When the band of the bend of CH bonded to two C and Hf (the 6th highest in wavenumber of 6 such; 6 modes per cell) at the reacting site before the step O-Hf(C5H5)2Cl* + H2O → O-Hf(C5H5)2(OH)* + HCl (earlier: HfCp2Cl2 binds at O-H and loses Cl as HCl) on α-cristobalite SiO2(101) slab bearing 4.9 single silanols (≡Si-OH) per square nanometer of surface (cell area 1.6 nm²) is calculated with r2SCAN+rVV10 (remark: not checked against measurements), the IR intensity per cell with the field normal to the surface is 46 km/mol.